First-principles data

amorphous indium-gallium oxide (1:2 In:Ga), Ga atom (bonded to 4 O; 3.70 Å from the defect) at an O vacancy holding two H (charge 0; as two H on metals; the missing O was bonded to 3 Ga; nearest metals Ga at 1.9 Å, Ga at 2.3 Å, Ga at 2.7 Å, Ga at 3.0 Å and Ga at 3.3 Å)
functional: DFT (r2SCAN)
remark: not checked against measurements; a learned potential made the glass; includes a lasting rearrangement of the glass; with the core hole its sign may differ
ΔE$_B$(Ga 1s, initial state) with respect to the pristine-film Ga average: -0.44 eV
initial-state chemical shift of the Ga 1s XPS binding energy from the same atom's defect-free value: -0.17 eV